First-principles data

tetragonal Sn2HgMgAs4 [I-4, #82] was studied in GAM (remark: without LO-TO splitting), where its highest zone-center phonon equals 250 cm⁻¹. SrTiSb2 [R-3m] was studied in PET-OMAD-S (machine-learned potential) (remark: without LO-TO splitting), where its highest zone-center phonon equals 216 cm⁻¹. Within PET-OMat-S (machine-learned potential), orthorhombic Al6Cu5 [Immm, #71] (remark: without LO-TO splitting) is found to have a highest zone-center phonon of 330 cm⁻¹. Within MACE-MPA-0 (machine-learned potential), cubic RhThAs [F-43m, #216] (remark: without LO-TO splitting) is found to have a highest zone-center phonon of 152 cm⁻¹. orthorhombic MnCrSb2O8 [Cmmm, #65] was studied in PET-OMat-S (machine-learned potential) (remark: without LO-TO splitting), where its highest zone-center phonon equals 715 cm⁻¹. tetragonal Ca2PbNP [P4/mmm, #123] was studied in SevenNet-l3i5 (machine-learned potential) (remark: without LO-TO splitting), where its highest zone-center phonon equals 408 cm⁻¹. orthorhombic Pb3ZnO4 [Amm2, #38] was studied in DFT (PBEsol) (remark: without LO-TO splitting), where its highest zone-center phonon equals 454 cm⁻¹. Within PET-OMat-S+D3(BJ) (machine-learned potential), monoclinic C6H2Cl2O4 [P21/c, #14] (at 3 GPa) (remark: without LO-TO splitting) is found to have a highest zone-center phonon of 2774 cm⁻¹. Ti15Al6Bi2As [Fmmm] was studied in DFT (PBEsol) (remark: without LO-TO splitting), where its highest zone-center phonon equals 335 cm⁻¹. Within PET-OMAD-S (machine-learned potential), tetragonal Cd4SiGe3N8 [P-4, #81] (remark: without LO-TO splitting) is found to have a highest zone-center phonon of 838 cm⁻¹. ScNbInC [P-3m1] was studied in MACE-MPA-0 (machine-learned potential) (remark: without LO-TO splitting), where its highest zone-center phonon equals 500 cm⁻¹. Within PET-MAD-S 1.6 (machine-learned potential), Sr2LiAgP2 [Pmm2] (remark: without LO-TO splitting) is found to have a highest zone-center phonon of 435 cm⁻¹. Within SevenNet-0 (machine-learned potential), tetragonal Al2RuB2 [P4/mbm, #127] (remark: without LO-TO splitting) is found to have a highest zone-center phonon of 874 cm⁻¹. Ni7AuSn8 [P-3m1] was studied in SevenNet-0 (machine-learned potential) (remark: without LO-TO splitting), where its highest zone-center phonon equals 237 cm⁻¹. Within DFT (PBEsol), orthorhombic BiIn4Ag2SbSe4 [C222, #21] (remark: without LO-TO splitting) is found to have a highest zone-center phonon of 190 cm⁻¹. VMo5Si2 [P-4m2] was studied in MACE-MPA-0 (machine-learned potential) (remark: without LO-TO splitting), where its highest zone-center phonon equals 335 cm⁻¹.